According to r²SCAN+D3(BJ)-ATM, the point defect S_{Br} in tetragonal Ba₂F₂BrI in P4mm (1 out of 4) has a ΔE_sub of 2.81 eV.
At the PBEsol level, the neutral point defect Hᵢ in rhombohedral Ru₃Sn₂S₂ in R3̄m (28-atom host supercell, chemical potentials taken from the elemental phases) shows an energy of formation of -0.11 eV.